Calculated properties

At the r²SCAN+rVV10 level, a surface Ru atom (bonded to 6 Al and 4 Ru, and to Cl of the adsorbate; 0.1 Å above the adsorbate-free surface's top heavy atom) beside intact adsorbed PCl3 on bare RuAl(110) (coverage 1.00 per nm²) (remark: at best metastable, as a reacted form is lower) shows a distance from Ru to its nearest bonded Al neighbour of 2.57 angstrom, a largest bond length d(Ru–Al) of 2.65 angstrom, a lower end of the Ru–Ru bond-length range of 2.97 angstrom, a d_max(Ru–Ru) of 3.04 angstrom and a Ru–Cl bond length to the adsorbate of 2.46 angstrom.